First-principles data

compound; symmetry; case; functional; remark; result
Ti₆AlSiC₄; P6̄m2; biaxial ε_∥ = +3%, (0001) plane; rev-vdW-DF2; doubtful: the average over energy may be far from the value at the Fermi level itself, and can even change the other way; DOS near E_F (about ±0.4 eV) 0.333 states/eV per atom
CrGe₂S₃; Immm; uniaxially strained by -2.4% along [001]; LDA; -; "DOS near E_F (about ±0.2 eV) 0.259 states/eV per atom; near-E_F spin polarization 99.72 %; largest single-site spin moment (m_max) 3.935 μ_B"
NbP; I41md; +1.5% biaxial strain in the (100) plane, other dimensions held; PET-MAD-S 1.6 (machine-learned potential); -; "strain energy 8.267 meV atom⁻¹; mean biaxial stress (tension positive) 5.407 GPa"
Pd₅NiGe₃; Amm2; uniaxially strained by +3.6% along [010]; PBEsol; -; average volume per atom 14.3 Å³ per atom
Ga₃Al₃As₅Sb; P3m1; -; HSE06+D3(BJ); -; theoretical bandgap 0.50 eV
ordered PbS₀.₁₂₅Se₀.₈₇₅; Pmmm; -; rev-vdW-DF2; -; average volume per atom 29.0 Å³ per atom
HfZrTi2O8; Pmm2; +3% shear strain between [001] and [010]; PBE; -; m_e* 0.73 mₑ
Ga₂NAs; P3m1; fixed Ga₂NP cell; PBEsol; -; "average distance from each atom to its closest neighbor 2.050 angstrom; As-site bond length averaged over the 4 nearest neighbours 2.318 angstrom"